Simulation summary

When CsF3 (R-3m) is calculated with WC, the heat of formation is -1.48 eV atom⁻¹.
We ran PET-OMat-S (machine-learned potential) on SrPtSi$_{2}$ (R$\bar{3}$m) and found that its heat of formation is -0.72 eV atom⁻¹.
We ran r2SCAN+D3(BJ)-ATM on Mg$_{2}$SiGeO$_{6}$ (C2/m) (remark: doubtful: it includes the strain energy of another functional's geometry) and found that its heat of formation is -2.56 eV atom⁻¹.
When BeAg2TiS4 (I-42m) is calculated with SCAN (remark: doubtful: it includes the strain energy of another functional's geometry), the heat of formation is -0.86 eV atom⁻¹.